Task: estimate the ωB97M-V/SMD//B3LYP-D4 result for the aqueous cleavage of the Ga-N bond of GaCl2(H2O)-NH2 (a cluster model of GaN) by H3PO4 (3 further explicit waters, etchant at 1 mol/L, a path on which the metal first binds the new group) (remark: this method missed its lab check; the metal has fewer neighbors than in many solids, so may react far more easily than its film; the metal may hold too few waters; ωB97M-V's barriers on metals are below measured ones).
Answer: overall free-energy barrier ΔG‡ (25 °C, largest climb from the reactants or any earlier minimum) 50.6 kJ/mol and log10 of the Eyring rate constant per bond (s⁻¹) at 25 °C and 1 M etchant 3.9

Task: estimate the RPBE on r2SCAN geometries result for the recoil ejection of SiF3 from the surface of Si(110), with one H on each top Si atom, then modified (added HF: 3.2 per nm²) (kick along the outward normal to the group SiF3 as a whole, which has 1 Si-Si bond to the surface and whose Si lies 0.97 Å below the highest atom, 1.25 nm² cell at 0 K) (remark: the same calculation in r2SCAN missed its lab check on differences between elements' cohesive energies).
Answer: ΔE for removal of neutral SiF3 to infinity (all atoms frozen) 2.82 eV